Computed values

BCCaO₆Y in No. 13 | DFT-HSE06 | calculated E_g: 6.49 eV
Li2Ca2Sn2Te5 in P-3m1 | DFT-HSE06 | calculated E_g: 1.70 eV
HfNb₅O₂₄Sc₆ in No. 2 | DFT-r2SCAN | calculated E_g: 3.60 eV
C₃Ca₃Se in No. 187 | B3LYP | calculated E_g: 2.43 eV